Simulation summary

AlO₁.₂₉N₀.₁₄ gate dielectric on gallium antimonide; r2SCAN with hybrid band edges (remark: a learned potential made the glass; this method failed its lab check); CBO (barrier for electrons): 2.209 eV; VBO (barrier for holes): 3.754 eV